DFT results

- ZrSeTe [P3m1, trigonal], two-dimensional (2D) nanosheet, 3-layer: PBE+SOC (remark: doubtful) workfunction 4.86 eV